Calculated properties

Compound & Method & Remark & Edge-diffusion jump rate per path along the base of the step at 25 °C [s⁻¹] & Edge-diffusion jump rate per path along the base of the step at 100 °C [s⁻¹] & Edge-diffusion jump rate per path along the base of the step at 250 °C [s⁻¹] & Edge-diffusion jump rate per path along the base of the step at 400 °C [s⁻¹] \\
\hline
a single In adatom at a B step (with a triangular microfacet) of Ag(111) & transition-state theory on r²SCAN+rVV10 & this method missed its lab check on barriers & 9.2e+07 & 6.5e+08 & 6e+09 & 2.1e+10 \\